Calculated properties

| formula | system | theory | remark | result |
|---|---|---|---|---|
| gas-phase dissociative electron attachment e⁻ + Mo(CO)5(SMe2) → Mo(CO)5⁻ + Me2S | - | B2GP-PLYP-D3(BJ)//ωB97X-D3(BJ) | not checked against measurements | 0 K thermochemical threshold energy -0.37 eV |
| bilayer of GaSe-type In2SSe (S-In-In-Se from the bottom) on InSe midway between AbbA BaaB and AbbA CbbC stacking | stacking notation starts at the bottom, capitals mark anions, common in-plane lattice imposed on the layers | HSE06-D3(BJ) on r2SCAN+rVV10 geometries | not checked against measurements | change in electrostatic potential from the bottom vacuum to the top vacuum 159.5 mV |
| pristine molybdenum (110) substrate | C atom (bonded to 3 H and N; one of 6 alike) of intact adsorbed HfCp(NMe2)3, 0.89 nm⁻² coverage | RPBE ΔSCF on r2SCAN+rVV10 geometries | not checked against measurements; partly dissociated, with a bond stretched by over 18%; the hole is probably overscreened in this small cell; a charge-transfer final state, so the main line may lie higher | E_B(C 1s) + Φ(adsorbate-free surface) − E_B(C 1s, C bonded to 3 H and N in gas-phase HfCp(NMe2)3) -0.13 eV |
| gas-phase insertion TS for SiH2Cl2 + SiHCl → SiH2ClSiHCl2 | singlet reaction channel | ωB97X-D3(BJ) | - | absolute frequency of the imaginary mode 154 cm⁻¹; sum of Hirshfeld atomic charges Σq over the fragment from reactant 1 -0.01 e |
| RhF6(ad) → RhF5(ad) + F(ad) on Al/Rh-terminated RhAl(110) precovered with 15.8 × 10¹⁴ Rh atoms/cm² | simulation cell of 1.01 nm² in the surface plane | rev-vdW-DF2 | this method missed its lab check on clean surfaces' barriers; the surface itself rearranges | saddle-point energy with respect to the gaseous reactant -3.92 eV |
| the first transition state in the aqueous cleavage of the Ge-Ge bond of Ge(OH)F2-GeH3 (a cluster model of germanium) by OH⁻ | 3 further explicit waters, etchant at 1 mol/L, associative path; at this point: Ge-O forms and 2 H transfers | ωB97M-V/SMD//B3LYP-D4 | - | WBI(Ge–Ge_leaving) 0.91; IAO-derived charge of the germanium center 1.40 e; leaving Ge atom charge (IAO) 0.30 e; Wiberg bond index of the forming Ge–O bond 0.22 |
| interstitial boron at the (103)/[010] symmetric tilt boundary in MoSi2 (C11b structure) | A = 0.99 nm² per solute | r2SCAN | not checked against measurements | ΔE_FS, interstitial solute from bulk MoSi2 to the cleaved surface, solute not relocated after cleavage (negative if bound) -2.19 eV |
| cleavage of the Y–O bond by H2O2 (O–O bond retained) in water for the YF2(H2O)-OY(OH)2(H2O) cluster model of Y2O3 | plus 3 explicit H2O, etchant conc. 1 M, route beginning with attachment of the incoming group to the metal | PBE0-D3(BJ)/SMD//B3LYP-D4 | this method missed its lab check; includes the metal's uptake of water; the metal may hold too few waters; forms with a further bridge, which can be much lower, were left out | ΔG(separated reactants → product complex) at 25 °C -62.9 kJ mol⁻¹ |
| Pt on Ru's site in amorphous Ru37Ta37N26 | mean over sites | RPBE on r2SCAN geometries | not checked against measurements; a learned potential made the glass; only 2 sites gave a value; sites were chosen for an easy hop of the host's atom | vacancy-mediated migration barrier into an adjacent Ru vacancy 1.00 eV |
| (P, N) co-doped anatase TiO2 (1 P_Ti + 1 N_O in 16 f.u.) | most stable configuration found, fully relaxed cell | r2SCAN+rVV10 | this method missed its lab check; the rutile cell is partly reconstructed; the rutile cell can't hold a distortion that may lower it; these methods wrongly put other TiO2 phases below rutile | energy difference ΔE relative to the rutile structure -11.4 meV per formula unit |
| bare Ge(001)-2×1 | band of the antisymmetric As-H stretch of AsH2 bonded to Ge (one mode per cell) at the reacting site after the step AsH3(g) → AsH2* + H* (at the two atoms of one dimer (bare Ge and bare Ge)), lateral cell size 2.6 nm² | rev-vdW-DF2 | not checked against measurements; the product may have lower forms | integrated IR absorption intensity per cell, polarised along the surface normal 4.0 km/mol |
| gaseous RhOBr2 | name: dibromooxorhodium | G0W0@ωB97X-D3(BJ)//ωB97X-D3(BJ) | not checked against measurements | negative of the energy of occupied level 1 relative to vacuum, counted from the highest, degenerate levels grouped 10.0 eV; negative of the energy of occupied level 2 relative to vacuum, counted from the highest, degenerate levels grouped 10.2 eV; negative of the energy of occupied level 3 relative to vacuum, counted from the highest, degenerate levels grouped 10.3 eV; negative of the energy of occupied level 4 relative to vacuum, counted from the highest, degenerate levels grouped 10.5 eV; negative of the energy of occupied level 5 relative to vacuum, counted from the highest, degenerate levels grouped 10.7 eV; negative of the energy of occupied level 6 relative to vacuum, counted from the highest, degenerate levels grouped 11.0 eV |